Computed values

| crystal | space group | system | method | vacuum work function [eV] |
|---|---|---|---|---|
| L10 NiCu (110) surface | P4/mmm | 7.0 Å thick film | LDA | 5.21 |